Computed values

SCAN+rVV10 run on Fe4Zn3, slab model of the (001) surface, ~10 Å thick ({100} of the parent cubic lattice), outermost Zn replaced by Ag finished: work function = 4.42 eV
PBEsol+DMFT run on TbFe2Si2 (I4/mmm), neutral interstitial nitrogen atom, calculated in a cell of 25 atoms (remark: not the ground state) finished: largest lasting moment of a d shell in the paramagnet = 0.314 μB, largest instantaneous moment of a d shell = 1.692 μB
r²SCAN+SOC run on PdAg5 (100) surface (Cmmm), film thickness 4.0 Å finished: work function = 4.49 eV
PBEsol run on V4AgS8 (I-4m2) finished: density of states within about 0.4 eV of the Fermi level = 0.870 states/eV per atom, shear modulus (Hill average) = 18.57 GPa, Young's modulus (Hill average) = 51.95 GPa, elastic constant C11 = 99.60 GPa, elastic constant C12 = 78.46 GPa, elastic constant C44 = 27.08 GPa
r²SCAN+D3(BJ)-ATM run on CuZrBr6 (C2), neutral bromine vacancy (next to 1 Cu), relative to the pure elements, supercell of 32 atoms (remark: doubtful: it includes the strain energy of another functional's geometry) finished: formation energy = 1.21 eV
HSE06 run on V3WAl2C2 (P3m1), neutral vanadium-on-aluminum antisite (next to 6 Al, 3 V and 3 W), relative to the pure elements, supercell of 32 atoms (remark: doubtful: it includes the strain energy of another functional's geometry) finished: formation energy = 0.55 eV
WC run on CsCl-type RuSi, tungsten replacing silicon, 1 in every 16 substituted (remark: doubtful: it includes the strain energy of another functional's geometry) finished: substitution energy = 2.96 eV
LDA run on Mo2P3 (P-6m2), tellurium replacing phosphorus (6-fold site), 1 in every 21 substituted finished: density of states within about 0.4 eV of the Fermi level = 0.291 states/eV per atom
optB88-vdW run on WGe2 (I4/mmm), Re substituting for W, 1 in 9 (remark: doubtful: it includes the strain energy of another functional's geometry) finished: substitution energy = 0.17 eV
HSE12s run on Ba2Ag3ZnAl4 (P-4m2), neutral aluminum vacancy (site 1 of 3), calculated in a cell of 30 atoms finished: density of states within about 0.4 eV of the Fermi level = 0.527 states/eV per atom
r²SCAN+rVV10 run on Cs2Ni3S4 (110) surface (Fmmm), film thickness 7.6 Å (remark: doubtful: it includes the strain energy of another functional's geometry) finished: surface energy = 0.91 J/m²
HISS run on CdSbP (100) surface (C2), film thickness 6.6 Å finished: calculated band gap = 0.52 eV
HSE06 run on CdSnAsSb (R3m), zinc replacing cadmium, 1 in every 7 substituted finished: density of states within about 0.4 eV of the Fermi level = 0.044 states/eV per atom
HSE06+D3(BJ) run on NbMo3S3Se5 (Cm) (remark: doubtful: the average over energy may be far from the value at the Fermi level itself, and can even change the other way) finished: density of states within about 0.4 eV of the Fermi level = 0.227 states/eV per atom
r²SCAN+rVV10 run on ordered In0.5Ga0.5P0.875As0.125 (Cm), cadmium replacing indium (site 1 of 4), 1 in every 12 substituted finished: substitution energy = 1.12 eV
HSE06 run on Sc2CuGa2 (010) surface (C2/m), film thickness 4.1 Å finished: calculated band gap = 0.00 eV